Computed values

compound & space group & system & functional & remark & result \\
\hline
ordered RbTa$_{0.5}$Nb$_{0.5}$S$_3$ & Imm2 & - & PBEsol & - & θ$_D$ from elastic constants 185.1 K \\
ScCa$_2$O$_3$ & Immm & - & optB86b-vdW & - & V/N 12.6 A^3/atom \\
KF$_3$ & R$\bar{3}$m & - & PET-MAD-S 1.6 (machine-learned potential) & - & formation energy -1.58 eV atom⁻¹ \\
barium nickelate & No. 186 & under biaxial strain of +2% in the (0001) plane & r2SCAN & doubtful & lowest optical phonon frequency at Γ (imaginary shown as negative) 20.68 cm⁻¹; mean electronic dielectric constant ε$_∞$ 5.417; static refractive index n(0) averaged over directions 2.327 \\